Simulation summary

W (110), bare, triethylaluminium adsorbed on a full inhibitor layer of butanethiol (bound by BuSH → C4H9S* + ½ H2; 6.1 per nm²), cell footprint 1.48 nm² / optB88-vdW//r²SCAN+rVV10 (remark: not checked against measurements) / molecular adsorption energy (negative if bound) -0.68 eV